Computed values

We ran DFT-r2SCAN on Ga$_{3}$CuIr$_{4}$ (space group I4/mmm) and found that its lattice parameter a is 4.249 Å and its c-axis lattice parameter is 12.00 Å.

When ordered Ta$_{0.875}$Nb$_{0.125}$C (space group R$\bar{3}$m) is calculated with PET-OMat-S (machine-learned potential), the bulk modulus B$_{0}$ is 314 GPa.